Ag3TiF8 (space group #21) by r2SCAN meta-GGA -> net magnetic moment μ 0.08 μ_B/atom
CaMnO2Br (space group #12) by r2SCAN+U shifted to the HSE06 gap -> refractive index n for 589 nm light polarised at 36° to the c axis 1.87, index of refraction at 23° to the a-axis for a wavelength of 589 nm 2.07, refractive index along the b axis at 589 nm 2.08
Rb2SnTeS5 (space group Cmc21) by r2SCAN+rVV10 -> mean energy of the filled tellurium 5s states measured from the valence band edge -11.31 eV, Te 5p orbital occupancy per atom 3.0, S 3p orbital occupancy per atom 4.8, mean energy of the filled sulfur 3p states measured from the valence band edge -1.97 eV
Ca2PaScBi4 (space group #10) by r2SCAN+rVV10 -> nearest-neighbour Sc–Bi distance 3.04 Å, nearest-neighbour Pa–Bi distance 3.08 Å, nearest-neighbour Ca–Bi distance 3.21 Å
HfZrAs2Se2 (space group Imm2) by r2SCAN meta-GGA -> imaginary part of the dielectric constant due to interband transitions at 3 eV 12, imaginary part of the dielectric constant due to interband transitions at 5 eV 10
Tl2VF6 (space group #71) by r2SCAN+U -> saturation magnetic polarisation Js 0.075 T
Ti3NbCo (space group #12) by r2SCAN meta-GGA -> Ti 3d orbital occupancy per atom 2.9, normalized first moment of the occupied Ti 3d projected density of states about EF -1.60 eV, Nb 4d orbital occupancy per atom 4.5, normalized first moment of the occupied Nb 4d projected density of states about EF -1.78 eV, Co 3d orbital occupancy per atom 7.8, normalized first moment of the occupied Co 3d projected density of states about EF -2.47 eV
TiNb3C4 (space group #65) by r2SCAN meta-GGA -> K0 301 GPa
Pd6In2B (space group P4/mmm) by r2SCAN meta-GGA -> average interband contribution to Im(ε) in the 800–2500 nm range 47
La2Sc2Sb2P (space group #139) by r2SCAN+rVV10 -> magnitude of the Sc quadrupole coupling constant 49.7 MHz, highest nuclear quadrupole resonance frequency of scandium 10.6 MHz, electric field gradient (EFG) Vzz at antimony nuclei -2.45 ×10²¹ V/m², EFG asymmetry parameter η at the Sb site 0.00, magnitude of the Sb quadrupole coupling constant 32.1 MHz, highest nuclear quadrupole resonance frequency of antimony 9.63 MHz
TlGeSbSe3 (space group #11) by r2SCAN+rVV10 -> electric field gradient (EFG) Vzz at thallium nuclei -9.99 ×10²¹ V/m², EFG asymmetry parameter η at the Tl site 0.81, electric field gradient (EFG) Vzz at germanium nuclei -6.47 ×10²¹ V/m², EFG asymmetry parameter η at the Ge site 0.26, magnitude of the Ge quadrupole coupling constant 30.6 MHz, highest nuclear quadrupole resonance frequency of germanium 5.08 MHz
Rb2MgV3F12 (space group #12) by r2SCAN+U -> net magnetic moment μ 0.39 μ_B/atom
Li2BeGeO4 (space group #82) by r2SCAN meta-GGA -> formation energy from the elements -2.35 eV/atom
Ba2AlSbTe5 (space group Pnma) by r2SCAN+rVV10 -> electron mass parallel to the b-axis 0.41 m_0, electron effective mass along c 0.53 m_0, effective mass of electrons along the crystallographic a axis 0.62 m_0
LiAg5Br8 (space group #82) by r2SCAN+rVV10 -> imaginary part of the dielectric constant due to interband transitions at 0.5 eV 12, imaginary part of the dielectric constant due to interband transitions at 0.75 eV 6.2, imaginary part of the dielectric constant due to interband transitions at 1 eV 3.5, imaginary part of the dielectric constant due to interband transitions at 1.25 eV 3.0, imaginary part of the dielectric constant due to interband transitions at 1.5 eV 2.0, imaginary part of the dielectric constant due to interband transitions at 2 eV 0.65
Sc4Rh3Pt (space group R-3m) by r2SCAN meta-GGA -> g(EF) 0.54 per eV per atom
Ni7Ga3 (space group C2/m) by r2SCAN meta-GGA -> net magnetic moment μ 0.00 μ_B/atom
La3(BO3)S3 (space group P-1) by r2SCAN meta-GGA -> average QTAIM charge of La 2.05 e, average QTAIM charge of B 2.40 e, average QTAIM charge of O -1.55 e, average QTAIM charge of S -1.29 e
FeTa2S6 (space group #8) by r2SCAN+rVV10 -> hole density-of-states effective mass 6.2 m_0, hole effective density of states (Nv) at 300 K 3.9e+20 per cm³, VB1–VB2 splitting 0.00 eV
NiIr3B3 (space group R-3) by r2SCAN meta-GGA -> average volume per atom 10.9 Å3/atom
TiVO4 (space group #6) by r2SCAN+U -> average QTAIM atomic volume of Ti 6.9 Å³, average QTAIM atomic volume of V 7.0 Å³, average QTAIM atomic volume of O 13.4 Å³
Mo4Rh5Zn (space group P4/mmm) by r2SCAN meta-GGA -> unscreened Drude plasma energy 6.49 eV, minimum unscreened ħω_p over polarizations 5.32 eV, lowest plasmon excitation energy 10.34 eV, localized surface plasmon resonance quality factor −ε1/ε2 at 633 nm 0.07, solar energy absorption of an opaque layer 32 %, luminous transmittance T_lum for a 10 nm thin film 10 %
Cu4MnSi2S7 (space group #5) by r2SCAN meta-GGA -> average volume per atom 17.9 Å3/atom
BiMnO2Cl (space group #11) by r2SCAN+U+rVV10 -> electron mass parallel to the b-axis 0.56 m_0, electron effective mass along c 0.85 m_0, effective mass of electrons normal to the (100) plane 1.4 m_0